First-principles data

With RPBE + harmonic transition-state theory on rescaled r2SCAN geometries and vibrations, we obtain for interstitial oxygen diffusion in orthorhombic Ni2Si [Pnma, No. 62] (along [010], the fastest diffusion direction, p(H2O) = p(H2) = 1 bar, assuming a dilute solution and no compound formation) (remark: not checked against measurements) a log10 of the permeability in atoms/(m s) (100 °C) of -26.7, a log10 of the permeability in atoms/(m s) (400 °C) of -5.9 and a log10 of the permeability in atoms/(m s) (800 °C) of 3.9.
With PBEsol + harmonic transition-state theory on rescaled r2SCAN geometries and vibrations, we obtain for N migration by the interstitial mechanism in IrSi [Pnma] (in the fastest direction, along [010], under 1 bar each of NH3 and H2, as if the solution stayed dilute and no compound formed) (remark: not checked against measurements; reaching this path from the most stable site may cost more) a log10 of the permeability in atoms/(m s) (100 °C) of -26.5, a log10 of the permeability in atoms/(m s) (400 °C) of -4.3 and a log10 of the permeability in atoms/(m s) (800 °C) of 6.2.